Calculated properties

| Compound | System | Functional | Remark | Result |
|---|---|---|---|---|
| Ar + Tl system (two neutral atoms in free space) | lowest electronic state found, relative to the separated-atom limit | scalar-relativistic Hartree-Fock | not checked against measurements | pair potential V(r) at r = 0.7 Å 700.2 eV; pair potential V(r) at r = 0.8 Å 425.5 eV; pair potential V(r) at r = 0.9 Å 268.3 eV |
| Ni + Ag system (two neutral atoms in free space) | lowest electronic state found, relative to the separated-atom limit | scalar-relativistic Hartree-Fock | not checked against measurements | pair potential V(r) at r = 2.2 Å 0.786 eV |
| an isolated pair of neutral Cr and Y atoms | lowest electronic state found, relative to the separate atoms | scalar-relativistic r²SCAN | not checked against measurements | pair potential V(r) at r = 0.25 Å 9693.1 eV; pair potential V(r) at r = 0.3 Å 6430.6 eV; pair potential V(r) at r = 0.35 Å 4317.7 eV; pair potential V(r) at r = 0.4 Å 2972.1 eV; pair potential V(r) at r = 0.45 Å 2128.5 eV; pair potential V(r) at r = 0.5 Å 1565.0 eV |
| S + Bi system (two neutral atoms in free space) | lowest electronic state found, relative to the separated-atom limit | scalar-relativistic MP2 | not checked against measurements; less sure, as one determinant describes the pair poorly | pair potential V(r) at r = 0.5 Å 1929.0 eV |